Computed values

## BeCN2 in I-42d, +1.5% biaxial strain in the (001) plane, other dimensions held
GLLB-SC results
remark: doubtful: the differences between the cells may be largely numerical noise or rounding
mean electron effective mass: 0.96 m_e

## C16H4F10N4 in P-1, at 1 GPa
rVV10 results
mean electron effective mass: 2.83 m_e

## zinc metasilicate ilmenite, under biaxial strain of +2% in the (10-10) plane
r2SCAN meta-GGA results
mean electron effective mass: 0.35 m_e

## Nb2LiKS6 in R3, under biaxial strain of +1% in the (10-10) plane
r2SCAN meta-GGA results
remark: doubtful
mean electron effective mass: 1.23 m_e

## SbNS2Cl6 in Immm
rev-vdW-DF2 results
mean electron effective mass: 0.52 m_e

## HgCd4S4Te in Imm2
DFT (PBEsol) results
remark: doubtful: the gap is so narrow that the bands may be inverted
mean electron effective mass: 0.05 m_e

## Sr10N4SeS3 in P1, under biaxial strain of -1% in the (010) plane
rev-vdW-DF2 results
mean electron effective mass: 0.27 m_e

## inverse perovskite Ba3GeO in Pnma
DFT (PBEsol) results
remark: doubtful: the gap is so narrow that the bands may be inverted
mean electron effective mass: 0.40 m_e

## CoNaCs2C6N6 in Fm-3m
HSE06 hybrid DFT results
remark: doubtful
mean electron effective mass: 4.44 m_e

## BaAl2B2O7 in Cmcm
r2SCAN+rVV10 results
mean electron effective mass: 0.45 m_e

## C22H24S2 in P-1, under 2 GPa
r2SCAN+D3(BJ) results
mean electron effective mass: 4.34 m_e

## PZO (PbZrO3) in Amm2, -1.5% [001] uniaxial strain
r2SCAN meta-GGA results
mean electron effective mass: 0.35 m_e